Simulation summary

crystal & system & method & remark & thermodynamic charge-state transition energy (+2/0) from the top of the germanium valence band [eV] \\
\hline
O vacancy with added H and OH near the interface of GeO2 on Ge(001) & 0.4 angstroms inside the GeO$_{2}$ (amorphous) from interface 1 & HISS & one site in one model; a lower structure may be missing; the same calculation in HSE06 missed its lab check & 0.07 \\